Calculated properties

orthorhombic TiPt4Al (Cmmm), ε_biax = +2% in the (001) plane
functional: PET-MAD-S 1.6 (machine-learned potential)
lowest zone-center optical phonon frequency (negative if imaginary): 55.25 cm-1

Sr2LaNbO6 (Fm-3m)
functional: r2SCAN+D3(BJ)-ATM
lowest zone-center optical phonon frequency (negative if imaginary): -211.7 cm-1
average high-frequency dielectric constant: 4.233
long-wavelength index of refraction (isotropic average): 2.058
refractive index difference ne − no: 0.000

monoclinic YAgSe2 (C2/m), ε_biax = -0.5% in the (010) plane
functional: r²SCAN
lowest zone-center optical phonon frequency (negative if imaginary): 47.72 cm-1
average high-frequency dielectric constant: 7.000
long-wavelength index of refraction (isotropic average): 2.646

cubic Ba4Ag (Pm-3m)
functional: SG4
lowest zone-center optical phonon frequency (negative if imaginary): 34.73 cm-1

monoclinic BiInF4 (C2/c), using the LuInF4 cell parameters
functional: r²SCAN
lowest zone-center optical phonon frequency (negative if imaginary): -85.65 cm-1

trigonal Sn2PtS6 (P-3m1), using the Sn2PtSe6 cell parameters
functional: rev-vdW-DF2
lowest zone-center optical phonon frequency (negative if imaginary): 11.61 cm-1

rhombohedral Hg4ZnSSe4 (R3m)
functional: r²SCAN
lowest zone-center optical phonon frequency (negative if imaginary): 16.63 cm-1

tetragonal CaZnGa2Al (I-4m2), ε_biax = -1.5% in the (001) plane
functional: PET-OMAD-S (machine-learned potential)
lowest zone-center optical phonon frequency (negative if imaginary): 87.60 cm-1

Cs2AuAs (Cmcm)
functional: r²SCAN
lowest zone-center optical phonon frequency (negative if imaginary): 31.33 cm-1

beta-TaNO
functional: r²SCAN
lowest zone-center optical phonon frequency (negative if imaginary): 129.7 cm-1
average lattice thermal conductivity at 300 K: 24.80 W/m·K
isotropic average of the lattice thermal conductivity tensor at 300 K in the absence of isotopic disorder: 24.82 W/m·K

monoclinic Ga4NP2As (Cm), ε_biax = +1.2% in the (001) plane
functional: GGA-PBEsol
lowest zone-center optical phonon frequency (negative if imaginary): 72.53 cm-1

Cu4InSn (F-43m)
functional: GGA-PBEsol
lowest zone-center optical phonon frequency (negative if imaginary): 56.46 cm-1
dimensionless electron–phonon coupling λel-ph: 0.273
300 K electron mean free path: 16.01 nm